Simulation summary

At the r2SCAN+rVV10 level, a 5-atom Pd cluster on bare Si(100), with buckled dimers (p(2×2)) (lowest flat-lying form) (remark: the flat form isn't level) shows a shortest intracluster Pd–Pd distance of 2.64 angstrom, a shortest distance to a surface Si atom of 2.32 angstrom, a Q_Bader of the cluster of -2.18 e, a cluster-projected net spin moment, Hirshfeld scheme of 0.0 μ_B and a metal–support adhesion energy of the whole cluster, with the free cluster held in its adsorbed shape (positive if bound) of 16.76 eV.

At the PBEsol level, palladium cluster containing 5 atoms, supported on rhodium(111) (lowest flat-lying form) shows a shortest intracluster Pd–Pd distance of 2.67 angstrom, a shortest distance to a surface Rh atom of 2.59 angstrom, a Q_Bader of the cluster of -0.26 e, a cluster-projected net spin moment, Hirshfeld scheme of 0.0 μ_B and a metal–support adhesion energy of the whole cluster, with the free cluster held in its adsorbed shape (positive if bound) of 12.19 eV.